Calculated properties

* the gas-phase reaction TaF2(OH)3 → TaF2(OH)2 + OH: r²SCAN-D4//PBE0-D3(BJ) (remark: not checked against measurements) bond dissociation enthalpy, ΔH_298 476.1 kJ mol⁻¹
* the gas-phase reaction SiF → Si + F: ωB97M(2)//PBE0-D3(BJ) bond dissociation enthalpy, ΔH_298 583.2 kJ mol⁻¹